DFT results

Task: estimate the PBEsol result for monoclinic CsSnBiI5Br (Cc) (remark: doubtful: the cell and its end members may not have kept one structure).
Answer: formation energy referenced to the P-31c phases of CsSnBiBr6 and CsSnBiI6 -8.725 meV per atom